First-principles data

At the r²SCAN level, Sr2ZrSnO6 in I4/m, tetragonal (+0.75% biaxial strain in the (001) plane) shows a calculated E_gap of 4.7 eV.
According to rev-vdW-DF2, ordered W0.25Mo0.75O3 in Pm, monoclinic (+4.5% biaxial strain in the (001) plane) has a maximum distance from Mo to its first-shell neighbors of 2.284 Å and an ε_zz (z normal to the (001) plane) of -5.956 %.
According to GFN1-xTB (tight binding), InGa2Al3P6 in Cm, monoclinic has a lowest ω_opt(Γ) (< 0 if imaginary) of 66.85 cm-1.
According to r²SCAN, MnSn2 in I4/mcm (+1% uniaxial strain along [100]) has a net magnetic moment μ of 0.9 μB per atom.
At the GFN1-xTB (tight binding) level, Ga5AlN6 in Cm, monoclinic (-2.4% uniaxial strain along [010]) shows a volume of 13 Å^3/atom.
At the PBE0@PBE level, CsTlI2 in P-3m1, trigonal shows a calculated minimum direct energy gap of 4.501 eV.
According to PBE, HfAgGa2 in P4/mmm has a DOS near E_F (about ±0.2 eV) of 0.332 states/eV per atom and an average Fermi velocity of 7.047 10⁵ m/s.
In experiments on Sb (R-3m), the Poisson's ratio is 0.33 (293 K). According to LDA, Sb in Pm-3m, cubic has a ν (Hill average) of 0.317.